Formula, Method, Remark, Thermodynamic energy threshold E_thr at 0 K [eV]
gas-phase dissociative ionization e⁻ + InMeF → InMe⁺ + F + 2 e⁻, PBE0-D3(BJ)//ωB97X-D3(BJ), not checked against measurements, 10.91